Computed values

r²SCAN+rVV10 predicts that the band of the bend of CH bonded to two C and Hf (the 2nd highest in wavenumber of 6 such; one mode per cell) at the reacting site before the step O-Hf(C5H5)(NMe2)(OH)* + H2O → O-Hf(C5H5)(OH)2* + HNMe2 (earlier: HfCp(NMe2)3 binds at O-H and loses NMe2 as HNMe2, then H2O replaces the grafted group's NMe2 with OH, releasing HNMe2) on SiO₂(101) (α-cristobalite, 4.9 single silanols/nm²) (cell area 1.6 nm²) (remark: such values missed their lab check in r2SCAN+rVV10) has a harmonic wavenumber of 1278 cm-1 and a harmonic wavenumber with D in place of H of 1003 cm-1.